Calculated properties

When interstitial Mn in RhSi (Pnma) is calculated with RPBE on r2SCAN geometries, the local magnetic moment on Mn is 2.15 Bohr magnetons.

When the Mn-F pair (Mn on Cu's site and F on Cu's site) in Cu (Fm-3m) (108-site supercell, 4.00 Å apart, on lattice sites 3.57 Å apart, sharing no host neighbours) is calculated with DFT-r2SCAN, the local magnetic moment on Mn is 3.91 Bohr magnetons and the local magnetic moment on F is 0.00 Bohr magnetons.

We ran RPBE on r2SCAN geometries on manganese at an interstitial site in Ta4N5 (I4/m) and found that its local magnetic moment on Mn is 3.68 Bohr magnetons.

When the Mn_Ru + H_i defect complex in Ru (P63/mmc) (96-site supercell, pair separation 4.48 Å, 1 common host neighbor, H coordinated by 6 Ru) is calculated with DFT-r2SCAN (remark: the functionals find different magnetic states; this functional magnetizes the host in some of these cells, perhaps spuriously), the local magnetic moment on Mn is 3.17 Bohr magnetons and the local magnetic moment on H is 0.00 Bohr magnetons.

We ran DFT-r2SCAN on the Mn_Cu + N_i defect complex in CuAl2 (I4/mcm) (θ-phase, 96 lattice sites per supercell, pair distance 2.98 Å, sharing 2 host neighbours, N sitting next to 4 Al atoms) (remark: the functionals find different magnetic states) and found that its local magnetic moment on Mn is 2.91 Bohr magnetons and its local magnetic moment on N is 0.03 Bohr magnetons.

When the Mn solute atom at the (111) surface of Rh (Fm-3m) (surface: vicinal (332) (unreconstructed), step: B (close-packed, triangular microfacet), terrace width: 12.3 Å, coverage: 1 Mn/8.0 Å of step, configuration: step-attached adatom) is calculated with DFT-PBEsol, the local magnetic moment on Mn is 3.8 Bohr magnetons.